Computed values

Task: estimate the HSE06 (relaxed in HSE06) result for Cl on O's site in amorphous Ga-Zn oxide (Ga:Zn = 1:5) (at an O site originally bonded to Zn at 1.82 Å, Zn at 2.05 Å, Zn at 2.12 Å, Zn at 2.18 Å) (remark: a learned potential made the glass; not checked against measurements; one site in one model; in a larger cell the conduction band may take its electrons).
Answer: transition level (+/-) below Ec -0.22 eV

Task: estimate the DFT-HSE06 result for V_Si near the SiO2/Si(001) interface, model 3 (2.0 Å from interface 2 into the Si, bonded to 4 Si atoms) (remark: one site in one model; one charge is only metastable; the defect moves or rebonds away from this site; includes a wider rearrangement of the stack; not converged with the cell's size; this method missed its lab check).
Answer: vertical transition level relative to the Si valence band maximum, q = -2 → -1 1.06 eV, E_relax after vertical transition (-2 → -1) 0.39 eV and ΔQ = (Σ mi ΔR_i²)^½ between charge states -1 and -2 2.7 amu^½ Å

Q: What does r2SCAN+rVV10//rev-vdW-DF2 give for *SiF2CH3 → *CH3 + *SiF2 on the Si-terminated (111) facet of NiSi2 (remark: the same calculation in rev-vdW-DF2 missed its lab check)?
A: The activation energy from the adsorbed reactant is 1.59 eV.

Task: estimate the PBE0-D3(BJ)//ωB97X-D3(BJ) result for the gas-phase EI fragmentation pathway FeCl(CO) + e⁻ → [FeCl]⁺ + CO + 2e⁻ (remark: not checked against measurements).
Answer: reaction threshold energy from thermochemistry at 0 K 9.66 eV